Formula & Space group & Case & Functional & Free-carrier plasma energy [eV] \\
\hline
Y2HgZn3 & P6/mmm & wavelength: 633, thickness: 10 & PBE, from the optical spectrum & 4.70 \\
cubic ZrTc2 & Fd-3m & wavelength: 633, thickness: 10 & PBEsol, from the optical spectrum & 5.14 \\
cubic Sr6PdPt & Fm-3m & wavelength: 633, thickness: 10 & PBE, from the optical spectrum & 1.71 \\
Ti2CdC MAX phase & - & - & r2SCAN+rVV10, from the optical spectrum & 4.20 \\
orthorhombic I & Cmcm & - & r2SCAN+rVV10, from the optical spectrum & 5.94 \\
cubic BaTaO3 & Pm-3m & wavelength: 633, thickness: 200 & PBEsol, from the optical spectrum & 4.95 \\
cubic LiZn2Ga & Fm-3m & - & r2SCAN, from the optical spectrum & 7.44 \\
tetragonal SrPb5Sn2 & I4/mmm & wavelength: 532, thickness: 10 & PBEsol, from the optical spectrum & 4.96 \\
tetragonal CaPd2Sn2 & P-4m2 & wavelength: 633, thickness: 10 & PBEsol, from the optical spectrum & 4.72 \\
rhombohedral Li2ZnAl2 & R-3m & - & r2SCAN, from the optical spectrum & 5.86 \\
ThGe2 & Cmcm & - & r2SCAN, from the optical spectrum & 3.41 \\
cubic SrTl3 & Pm-3m & - & r2SCAN, from the optical spectrum & 7.14 \\
orthorhombic RhIrO4 & Cmmm & - & r2SCAN, from the optical spectrum & 3.30 \\
cubic BaHg & Pm-3m & - & r2SCAN+rVV10, from the optical spectrum & 5.13 \\
CsPd2Si2 & I4/mmm & - & r2SCAN, from the optical spectrum & 4.58 \\
tetragonal BeTeCl2 & I-4m2 & wavelength: 2480, thickness: 10 & r2SCAN+rVV10, from the optical spectrum & 5.23 \\